DFT results

* Sc2RuSi2 (C2/m): r2SCAN meta-GGA resistivity at 300 K of a square wire 8 nm wide in r2SCAN 105.7 μΩ cm
* MgPr2Si2 (P4/mbm): r2SCAN meta-GGA resistivity at 300 K of a square wire 8 nm wide in r2SCAN 60.7 μΩ cm
* C15 Al2La: r2SCAN meta-GGA resistivity at 300 K of a square wire 8 nm wide in r2SCAN 72.6 μΩ cm